{"formula": "second transition state in the aqueous cleavage of the Ge-O bond of Ge(GeH3)3-OGeH3 (a cluster model of germanium's native oxide) by HF2⁻", "case": "3 further explicit waters, etchant at 1 mol/L, associative path; at this point: Ge-F forms, Ge-O breaks and H transfer", "xc": "B3LYP-D4/C-PCM", "Ge-O distance (bond to the leaving group) [Å]": 3.285, "magnitude of the imaginary frequency [cm-1]": 56, "Ge-F distance (forming bond) [Å]": 3.021, "angle between the forming bond and the bond to the leaving group [degrees]": 46}